Simulation summary

Calculations on Nd₄SnBiON(120) surface (Pmn2₁, orthorhombic) with DFT-r2SCAN (remark: on (120), N next to Nd, H to N) yield a r2SCAN energy of NH₃ fragments coadsorbed on neighboring sites of -1.18 eV.
Calculations on Ca6Cu22In (Fm-3m) with DFT-r2SCAN yield a volume of 15.8 A^3/atom.
With DFT-HSE06, we obtain for LiY2FeO6 (P21/c) a calculated band-gap energy of 2.83 eV.
Calculations on MgAl₂O₄ (P4₁22, tetragonal) with DFT-r2SCAN yield an enthalpy of formation of -3.23 eV/atom. In experiments on MgAl2O4 (spinel, Fd-3m), the formation enthalpy is -2288 kJ/mol (298 K).
With DFT-r2SCAN, we obtain for Na₂Li₂Sr₂CaSi₂N₆ (P1, triclinic) a shear modulus of elasticity of 43 GPa and a Young's modulus of elasticity of 109 GPa.
With DFT-r2SCAN, we obtain for CaCu₂Se₂ (P3̄m1, trigonal) a volume of 19.5 A^3/atom.
With DFT-r2SCAN, we obtain for Mn₈Co₁₃As₈ (I4̄m2, tetragonal) a volume of 12.4 A^3/atom.
With r2SCAN+rVV10, we obtain for InGeTe₂(213̄4) surface (R3̄m, rhombohedral) a specific surface energy of 0.41 J/m^2.
Calculations on Tl₃CaHgTa₃O₁₄ (C2/c, monoclinic) with r2SCAN+rVV10 yield a crystallographic density Dx of 9.31 g/cm³ and an E_coh of 5.59 eV/atom.
With DFT-HSE06, we obtain for Sr3Ge4Se (I4/mcm) a calculated band-gap energy of 0.94 eV.
With DFT-HSE06, we obtain for Bi₂PdO₄ (P4/ncc, tetragonal) an enthalpy of formation of -0.97 eV/atom.
With HSEsol, we obtain for Hg₂AlBr₅ (C222₁, orthorhombic) a volume of 38.3 A^3/atom.